First-principles data

bare Ru(0001) surface, surface Ru atom (bonded to 9 Ru, and to O and Ru of the adsorbate; 0.1 Å above the adsorbate-free surface's top heavy atom) beside the adsorbed product of the step RuO4 → RuO3* + O*, adsorbate coverage of 0.99 per nm²
functional: RPBE ΔSCF on r²SCAN+rVV10 geometries
remark: its lab check passed, but had no case like this; the product may have lower forms
Ru 3d5/2 core-level binding energy relative to E_F (calibrated against one experimental peak): 280.14 eV
XPS chemical shift of Ru 3d5/2 from the substrate component: 0.15 eV